C₁₈H₁₆ (P2₁/c); r2SCAN+rVV10; electron effective mass m* 2.10 m_e
BaAgSF (P4/nmm); r2SCAN; electron effective mass m* 0.44 m_e
TlLiCl₄ (P4̄2c); r2SCAN+rVV10; electron effective mass m* 0.72 m_e
(C₄H₄N₂)(C₄H₄O₄) (P1̄); r2SCAN+rVV10; electron effective mass m* 2.40 m_e
V₇P₆O₂₄ (P1̄); r2SCAN+U; electron effective mass m* 34.00 m_e
C₃₂H₃₀N₄O₁₀ (P1̄); r2SCAN+rVV10; electron effective mass m* 4.70 m_e
Na₆H₅F (C2/m); r2SCAN; electron effective mass m* 0.69 m_e
Sr₂Ge₂Se₅ (P2₁/c); r2SCAN+rVV10; electron effective mass m* 0.50 m_e
AmCr₂NaO₈ (I4̄m2); r2SCAN; electron effective mass m* 19.00 m_e
gallium niobate (GaNbO₄) (C2/m); r2SCAN; electron effective mass m* 1.80 m_e
AuBa₈Sb₅ (I4̄); r2SCAN+rVV10; electron effective mass m* 1.40 m_e
Zr2ON2 (P1); r2SCAN; electron effective mass m* 0.72 m_e